First-principles data

1. Fe2As2TeSe (P-1): hybrid DFT (HSE06) energy relative to the composition-weighted average of FeAsTe and FeAsSe in their P21/c forms 21.40 meV/atom
2. Fe4As4Te3Se (P1): DFT (r2SCAN) energy relative to the composition-weighted average of FeAsTe and FeAsSe in their P21/c forms 15.45 meV/atom